First-principles data

r2SCAN+D3(BJ)-ATM gives C10Br8 in P21/c a hole mass (harmonic mean over directions) of 1.824 m_e.

LAK predicts that PbCO₃ in Pmmn (remark: doubtful) has a hole mass (harmonic mean over directions) of 2.886 m_e.

rVV10 predicts that C₆H₆N₂O₂Te in P-1 (-2% biaxial strain in the (001) plane) (remark: doubtful) has a hole mass (harmonic mean over directions) of 2.114 m_e.

rMGGAC gives AgBC₄N₄ in P-43m (remark: doubtful) a hole mass (harmonic mean over directions) of 4.194 m_e.

DFT-HSE06 predicts that BiLuMg₂O₆ in R3 (remark: doubtful) has a hole mass (harmonic mean over directions) of 1.980 m_e.

TPSS gives KCN in R3m (at 20 GPa) a hole mass (harmonic mean over directions) of 2.725 m_e.

rVV10 gives C₁₈Cl₁₂ in C2/c a hole mass (harmonic mean over directions) of 5.771 m_e, a shear modulus (Hill average) of 4.77 GPa, a Young's modulus (Hill average) of 12.27 GPa and a Poisson's ratio (Hill average) of 0.286.

DFT (LDA) gives ZnSnSi₂O₆ in R3 a hole mass (harmonic mean over directions) of 0.959 m_e.

DFT-HSE06 gives Ag₂MgBaAs₂O₈ in P-3 (remark: doubtful) a hole mass (harmonic mean over directions) of 1.780 m_e.

DFT-PBEsol gives an isolated sheet of BiSb₃SeTe₅ (+1% uniaxial strain in its plane, at right angles to a shortest lattice vector) a hole mass (harmonic mean over directions) of 0.461 m_e, an energy relative to the unstrained cell of 0.547 meV/atom and a uniaxial stress, positive in tension of 0.566 N/m.

DFT-r2SCAN predicts that Sn₂Pb₅Te₇ in Immm (remark: doubtful) has a hole mass (harmonic mean over directions) of 0.089 m_e.

EV93 gives ZnPb₅Se₆ in C2/m a hole mass (harmonic mean over directions) of 0.360 m_e.

DFT-PBEsol predicts that SnTiS₄ in I-4 has a hole mass (harmonic mean over directions) of 0.775 m_e.

LAK predicts that K2TeCl4I2 in I4/mmm has a hole mass (harmonic mean over directions) of 0.903 m_e.

rMGGAC gives Pb₃CdSSe₃ in Immm (Imm2 order with 42% unlike pairs) a hole mass (harmonic mean over directions) of 0.130 m_e and a median energy of the optical transitions of 3.620 eV.

DFT-r2SCAN predicts that Cd₂Pb₂SSe₃ in P3m1 has a hole mass (harmonic mean over directions) of 0.577 m_e.

r2SCAN+D3(BJ) gives AgCoCl3 in Cmc21 a hole mass (harmonic mean over directions) of 2.189 m_e and a largest spin moment on one atom of 2.570 μB.

rev-vdW-DF2 predicts that ε-TeI₄ (-2.4% biaxial strain in the (001) plane) has a hole mass (harmonic mean over directions) of 1.260 m_e, an energy relative to the unstrained cell of 4.295 meV/atom and a mean in-plane stress, positive in tension of -0.708 GPa.

DFT-r2SCAN predicts that HgBH₅ in C2/c has a hole mass (harmonic mean over directions) of 0.707 m_e.

r2SCAN+rVV10 predicts that Ta₂NaRbO₆ in Amm2 (on the lattice of KNaTa2O6) (remark: doubtful) has a hole mass (harmonic mean over directions) of 1.459 m_e.

EV93 predicts that C₇H₈S in P2₁ (+2.4% biaxial strain in the (010) plane) has a hole mass (harmonic mean over directions) of 5.787 m_e.

DFT-r2SCAN gives Ga₂AlAg₃S₆ in P31c a hole mass (harmonic mean over directions) of 0.608 m_e.

optB88-vdW gives C3H6N10O3 in P1 (at 6 GPa) a hole mass (harmonic mean over directions) of 1.815 m_e.

DFT (LDA) predicts that C₁₀H₈Br₂Cl₂N₂Pd in P-1 (at 1 GPa) (remark: doubtful) has a hole mass (harmonic mean over directions) of 3.408 m_e.